V_O + N near the interface of a-Al2O3 on a-InGaZnO4, 1.5 Å into the amorphous InGaZnO4 from interface 1
functional: HISS
remark: one site in one model; a metastable level in HSE06; the glass itself may hold the carrier; the same calculation in HSE06 missed its lab check
thermodynamic transition level ε(+1/0) relative to the valence band maximum of amorphous InGaZnO4: 2.87 eV